Calculated properties

Ge2HfCl7F (#8) by rev-vdW-DF2 → V/N 26 Å3/atom